crystal  system  theory  remark  hydrogen binding energy with respect to interstitial H 6.0 Å into amorphous InGaZnO₄ (positive = bound), Fermi level at the valence-band maximum of amorphous InGaZnO₄ [eV]  energy to release H to an interstitial site 6.0 Å into amorphous InGaZnO₄, Fermi level at the CBM of amorphous InGaZnO₄ [eV]
an O vacancy with added H near the interface of amorphous SiO2 on amorphous InGaZnO4  2.2 Å into the amorphous InGaZnO4 from interface 2  r2SCAN  one site in one model; the defect moves or rebonds away from this site; an unsure charge correction; a lower structure may be missing; the passivant doesn't stay bonded at the defect; includes a wider rearrangement of the stack; not checked against measurements  0.65  0.65